Calculated properties

Calculations on a vacancy of O next to a vacancy of O in alpha-quartz GeO2 [P3121] (charge +1, spin 1/2, about C1 symmetry, nucleus: Ge with 4 O at 1.70 to 1.92 Å, part of the defect, 4.74 Å from the atom with the most spin) with PBEsol on HSE06 geometries (remark: this charge is never the stable one; the isotropic part lacks core polarization) yield an isotropic ⁷³Ge hyperfine constant of -0.02 MHz and a ⁷³Ge dipolar hyperfine constant T (A∥ = a_iso + 2T) of -0.02 MHz.
With DD-PBE0 on HSE06 geometries, we obtain for the (Va_Si + Va_Ge) complex in zinc-blende Si₀.₅Ge₀.₅ [F-43m] (an ordered alloy, charge -1, spin 1/2, about C1 symmetry, nucleus: Ge with 4 Si at 2.41 to 2.60 Å, 5.32 Å from the atom with the most spin) (remark: the ground state is unsure; sensitive to the k-mesh; rough, as it's sensitive to the k-mesh; the isotropic part lacks core polarization) an isotropic ⁷³Ge hyperfine constant of -17.0 MHz and a ⁷³Ge dipolar hyperfine constant T (A∥ = a_iso + 2T) of -1.47 MHz.
Calculations on Geᵢ in germanium (Ge) (at the measured lattice, charge +1, spin 1/2, about Cs symmetry, nucleus: Ge with 4 Ge at 2.41 to 2.44 Å, 7.33 Å from the atom with the most spin) with r2SCAN on HSE06 geometries (remark: this charge is never the stable one; the isotropic part lacks core polarization) yield an isotropic ⁷³Ge hyperfine constant of -10.0 MHz and a ⁷³Ge dipolar hyperfine constant T (A∥ = a_iso + 2T) of -1.59 MHz.
Calculations on the (Ge_Si + As_Si) complex in low quartz (silicon(IV) oxide) (charge 0, spin 1/2, about C1 symmetry, nucleus: Ge with 4 O at 1.71 to 1.75 Å, part of the defect, 3.0 Å from the atom with the most spin) with HSE (remark: this charge is never the stable one; the isotropic part lacks core polarization) yield an isotropic ⁷³Ge hyperfine constant of 9.00 MHz and a ⁷³Ge dipolar hyperfine constant T (A∥ = a_iso + 2T) of 0.33 MHz.
With HSE, we obtain for the (Hᵢ + Ge_Si) complex in elemental silicon (Si) (charge 0, spin 1/2, about C3v symmetry, nucleus: Ge with 1 H at 1.71 Å and 3 Si at 2.36 Å, part of the defect and with the most spin) (remark: this charge is never the stable one; probably depends on the cell's size; the isotropic part lacks core polarization) an isotropic ⁷³Ge hyperfine constant of -36.5 MHz and a ⁷³Ge dipolar hyperfine constant T (A∥ = a_iso + 2T) of -10.5 MHz.